Simulation summary

| formula | space group | functional | calculated VBM–CBM gap [eV] |
|---|---|---|---|
| MnMoN₂ | Pbcm | DFT-r2SCAN | 0.6 |
| Ti₃Os₂Ir₂Si | Pn3̄m | DFT-r2SCAN | 0.0 |
| Pb₂Bi₂Cu₂O₄TeSe | P4/nmm | DFT-HSE06 | 0.3 |
| Bi₆MoO₉Cl₆ | C2/m | DFT-HSE06 | 2.2 |
| K₂Ag₇Cd₈ | P3̄ | DFT-PBEsol | 0.0 |
| Pt15TcS16 | I-4 | DFT-r2SCAN | 0.2 |
| Cs₂Li₂Ba₂MgF₁₀ | I4/mmm | DFT-HSE06 | 7.7 |
| Gd₈MnGa₇O₂₄ | P2₁/c | DFT-HSE06 | 3.1 |